Simulation summary

DD-RSH-CAM run on tetragonal MgF2, ruthenium in an interstitial position (Ru_i) finished: distance between Ru and its nearest neighbor F in the +5 charge state = 1.81 Å, distance between Ru and its nearest neighbor F in the +4 charge state = 1.85 Å, distance between Ru and its nearest neighbor F in the +3 charge state = 1.93 Å, distance between Ru and its nearest neighbor F in the +2 charge state = 2.00 Å, distance between Ru and its nearest neighbor F in the +1 charge state = 2.03 Å, distance between Ru and its nearest neighbor F in the 0 charge state = 2.14 Å